DFT results

Within rev-vdW-DF2//r2SCAN+rVV10, the reaction B-O-H* + GaMe3 → B-O-GaMe2* + CH4 (next cycle's ligand exchange; following O-H* + BCl3 → O-BCl2* + HCl and then O-BCl2* + H2O → O-BCl(OH)* + HCl and then O-BCl(OH)* + H2O → O-B(OH)2* + HCl; the grafted B is bonded to one O of the surface) on α-cristobalite SiO2(101) with a single-silanol density of 4.9 nm⁻² (lateral cell size 1.63 nm²) (remark: r2SCAN+rVV10 missed its lab check on barriers) is found to have an E_act (adsorbed reactants → TS) of 0.88 eV, a ΔE‡ relative to separated reactants of 0.15 eV, a reverse barrier from the adsorbed products of 1.48 eV and an overall energy barrier including desorption (largest rise from any state to a subsequent one) of 0.88 eV. A surface Al atom (bonded to 5 O, and to Cl of the adsorbate; 1.6 Å below the adsorbate-free surface's top heavy atom) beside reacted SiCl4 (split into Cl3Si (on O) and Cl (on Al)) on hydroxylated α-Al2O3(1-102) surface with 4.1 terminal and 4.1 bridging OH groups per nm² (surface concentration Γ = 0.82 nm⁻²) was studied in r2SCAN ΔSCF on r2SCAN+rVV10 geometries (remark: its lab check passed, but had no case like this; its calibration, in a metal, may not carry over; other products may be lower), where its Al 2p3/2 core-level binding energy (CLBE, from the surface's pre-adsorption vacuum level, aligned to one measured peak) equals 79.27 eV. Within PBEsol on HSE06 geometries, the C-Y pair (CO–YHf) in hafnium oxide (Pca21) (charge 0, spin 1/2, on the O site with 4 Hf at a mean 2.18 Å, about C1 symmetry, nucleus: Hf with 6 O at 2.03 to 2.23 Å and 1 C at 2.21 Å, 2.21 Å from the atom with the most spin) (remark: the electron may be partly the host's own) is found to have a net spin within the atom's Voronoi cell of 0.002 electrons. Within harmonic transition-state theory on optB88-vdW//rev-vdW-DF2, the dissociation of adsorbed HCOOH into adsorbed CHOH and O on CO-precovered Rh(211) (9.4 CO per nm²) (lateral cell area: 1.07 nm²) (remark: the same calculation in rev-vdW-DF2 missed its lab check on clean surfaces' barriers; the barrier may be too high, as the path starts above the reactants' lowest state) is found to have a log10 of the forward rate constant in s⁻¹ at 200 °C of -10.6, a log10 of the forward rate constant in s⁻¹ at 300 °C of -6.7, a log10 of the forward rate constant in s⁻¹ at 400 °C of -4.0, a base-10 logarithm of the per-site reverse rate constant in s⁻¹ at 300 °C and unit coverages of 4.3 and a log10 γ (reaction probability per gas-phase collision with the surface, no blocking by the layer, 300 °C) of -17.0. Within r2SCAN on HSE06 geometries, a Ta-on-Zr substitution (TaZr) in monoclinic zirconia (charge 0, spin 1/2, about C1 symmetry, nucleus: O with 1 Ta at 2.05 Å and 2 Zr at 2.05 to 2.17 Å, 2.05 Å from the atom with the most spin) (remark: in a test radical the isotropic part was over 25% off the all-electron value) is found to have an isotropic hyperfine parameter a for ¹⁷O of 0.95 MHz and a uniaxial hyperfine constant b of the oxygen-17 nucleus (A∥ = a + 2b) of -2.11 MHz. a lone W adatom on F/Si(111) with every first-layer Si atom bearing one F was studied in r2SCAN+rVV10 (remark: this method missed its lab check on metal adatoms; a lower site may have been missed; an idealized termination; one such structure, met by chance), where its adsorption energy relative to the gas-phase atom after incorporation into or restructuring of the surface equals -3.949 eV.